Calculated properties

Neutral Ti on the Zr site in ordered Zr0.2Ti0.8Fe in P4/mmm (40-site supercell) was studied in r2SCAN meta-GGA, where its maximum displacement of a host atom from its unrelaxed position equals 0.057 Å.
Within r2SCAN meta-GGA, a neutral H interstitial in Rb2P3 in Fmmm (30-site supercell) is found to have a maximum displacement of a host atom from its unrelaxed position of 0.247 Å.
A neutral native In interstitial in InGa6P7 in P1 (28-site supercell) was studied in r2SCAN meta-GGA, where its maximum displacement of a host atom from its unrelaxed position equals 2.572 Å.
A neutral H interstitial in RaGa2SiSe6 in P1 (30-site supercell) was studied in r2SCAN meta-GGA, where its maximum displacement of a host atom from its unrelaxed position equals 0.209 Å.
Neutral Cu on the Ag site in silver copper sulfide in Cmcm (24-site supercell) was studied in r2SCAN meta-GGA, where its maximum displacement of a host atom from its unrelaxed position equals 0.257 Å.
A neutral C interstitial in MgY3Sc3Se8 in R-3m (30-site supercell) was studied in r2SCAN meta-GGA, where its maximum displacement of a host atom from its unrelaxed position equals 1.351 Å.
A neutral O interstitial in BaPtTe in P63/mmc (24-atom cell) was studied in r2SCAN meta-GGA, where its maximum displacement of a host atom from its unrelaxed position equals 0.274 Å.
A neutral B interstitial in ScPtGa in P-6m2 (36-site supercell) was studied in r2SCAN meta-GGA (remark: doubtful: the cells may differ in a second way, such as a distortion that only some of them made, so their differences needn't come from the stated change), where its maximum displacement of a host atom from its unrelaxed position equals 0.332 Å.
Within r2SCAN meta-GGA, a neutral In interstitial in InGa5Al2N8 in P-42m (32-atom cell) (remark: doubtful: a label or description may not fit the structure that was computed) is found to have a maximum displacement of a host atom from its unrelaxed position of 1.827 Å.
Within r2SCAN meta-GGA, a neutral B interstitial in RuCoNiAl in I-4m2 (32-site supercell) is found to have a maximum displacement of a host atom from its unrelaxed position of 0.172 Å.
Within r2SCAN meta-GGA, a neutral native Ge interstitial in HfTi2GeO8 in Pm (24-site supercell) is found to have a maximum displacement of a host atom from its unrelaxed position of 3.058 Å.
Within r2SCAN meta-GGA, a neutral native Zr interstitial in Zr2N2O in I4/mmm (25-site supercell) is found to have a maximum displacement of a host atom from its unrelaxed position of 0.580 Å.
A neutral O interstitial in Ta10Ga6C in P-31m (34-site supercell) was studied in r2SCAN meta-GGA, where its maximum displacement of a host atom from its unrelaxed position equals 0.120 Å.
Within r2SCAN meta-GGA, a neutral N interstitial in Zr6TiC7 in R-3m (42-site supercell) is found to have a maximum displacement of a host atom from its unrelaxed position of 0.494 Å.
Within r2SCAN meta-GGA, a neutral In vacancy (next to 2 N) in In4NAs3 in P-4m2 (32-atom cell) is found to have a maximum displacement of a host atom from its unrelaxed position of 0.410 Å.
Within r2SCAN meta-GGA, a neutral Ga vacancy in Sr4Zn3Ga in Pmm2 (32-atom cell) is found to have a maximum displacement of a host atom from its unrelaxed position of 0.203 Å.
Within r2SCAN+rVV10, a neutral Cu interstitial in ordered PbS0.25Se0.75 in Pmm2 (32-site supercell) is found to have a maximum displacement of a host atom from its unrelaxed position of 0.297 Å.
A neutral native Au interstitial in LaAu9Zn3 in P-1 (26-site supercell) was studied in r2SCAN meta-GGA, where its maximum displacement of a host atom from its unrelaxed position equals 2.358 Å.
Within r2SCAN meta-GGA, a neutral native Au interstitial in Au2Zn3Sn2 in P6_3/mmc (42-site supercell) (remark: doubtful: a label or description may not fit the structure that was computed) is found to have a maximum displacement of a host atom from its unrelaxed position of 2.506 Å.
A neutral F interstitial in Na3Ba3PBi2 in P31m (27-site supercell) was studied in r2SCAN meta-GGA, where its maximum displacement of a host atom from its unrelaxed position equals 0.450 Å.
Within HSE06 hybrid DFT, a neutral He interstitial in K3CaHP2O8 in C2/m (30-site supercell) is found to have a maximum displacement of a host atom from its unrelaxed position of 0.690 Å.
A neutral C interstitial in Ca2Cu4ZnGe3 in P-4m2 (30-site supercell) was studied in r2SCAN meta-GGA, where its maximum displacement of a host atom from its unrelaxed position equals 0.390 Å.
Within r2SCAN meta-GGA, a neutral Li interstitial in SrMn2F6 in P-31m (27-site supercell) is found to have a maximum displacement of a host atom from its unrelaxed position of 0.211 Å.
Within r2SCAN meta-GGA, a neutral Ga interstitial in In3GaAs4 in Pmm2 (32-atom cell) is found to have a maximum displacement of a host atom from its unrelaxed position of 0.121 Å.
A neutral native Au interstitial in ZrAu3 in Pmmn (32-site supercell) was studied in r2SCAN meta-GGA, where its maximum displacement of a host atom from its unrelaxed position equals 1.506 Å.
A neutral Ge vacancy (site 4 of 10) in Ge10SiC in Cm (36-site supercell) was studied in r2SCAN meta-GGA, where its maximum displacement of a host atom from its unrelaxed position equals 0.542 Å.
Within r2SCAN meta-GGA, a neutral Au vacancy in Ni4AuGa3 in P4/mmm (32-site supercell) is found to have a maximum displacement of a host atom from its unrelaxed position of 0.107 Å.
Within r2SCAN meta-GGA, a neutral Rb interstitial in Rb3PtO4 in I4/mmm (32-atom cell) is found to have a maximum displacement of a host atom from its unrelaxed position of 1.385 Å.
Within HSE06 hybrid DFT, a neutral native Mg interstitial in Mg3MoO6 in R-3 (40-site supercell) is found to have a maximum displacement of a host atom from its unrelaxed position of 0.399 Å.
Within r2SCAN meta-GGA, a neutral Br vacancy in CsSrSbBr6 in P312 (27-site supercell) is found to have a maximum displacement of a host atom from its unrelaxed position of 0.761 Å.
A neutral As interstitial in LaY3As4 in Cmmm (48-atom cell) was studied in r2SCAN meta-GGA, where its maximum displacement of a host atom from its unrelaxed position equals 0.457 Å.
Within DFT (PBEsol), a neutral O interstitial in hexagonal lutetium trihydride (24-site supercell) is found to have a maximum displacement of a host atom from its unrelaxed position of 1.442 Å.